Simulation summary

r2SCAN predicts that Cl_Co substitutional defect at the coincidence-site interface of B20-type CoSi(001) and Ti-terminated TiN(111) (areal solute density 1/1.15 nm⁻², commensurate 6:15 surface cells, θ = 0°, ε(TiN) = 1.5%, -2.4%) (remark: this method missed its lab check; an idealized interface, with no sites tried inside the TiN; the host has moments that may be an artifact; the interface was relaxed in a higher electronic state; the conductor would break within itself first) has a Rice-Wang change in the work of separation per solute atom (negative if embrittling) (solute on the CoSi fracture surface) of -3.83 eV and a change in the work of separation per area (solute on the CoSi fracture surface) of -0.53 J/m².

rev-vdW-DF2 predicts that silver at the coincidence interface joining Cu(111) to a graphene bilayer (one solute in every 0.66 nm², 12:13 surface cells coincident, 16.1° twist, graphene lattice strained by -1.5% and -1.5%) (remark: the same calculation in r2SCAN missed its lab check; an idealized interface, with no sites tried inside the graphene) has a Rice-Wang change in the work of separation per solute atom (negative if embrittling) (solute on the Cu fracture surface) of -0.02 eV.